K2GeF6 (Fm-3m): calculated and measured properties

### Lattice constant a
| source | value | notes |
|---|---|---|
| HSE06 | 8.329 Å | calculated |
| r2SCAN | 8.135 Å | calculated |
| measured | 8.357 Å | cubic |

### Density
| source | value | notes |
|---|---|---|
| HSE06 | 3.04 g/cm³ | calculated |
| PBE0 | 3.04 g/cm³ | calculated |
| r2SCAN | 3.267 g/cm³ | calculated |
| measured | 3.01 g/cm³ | cubic |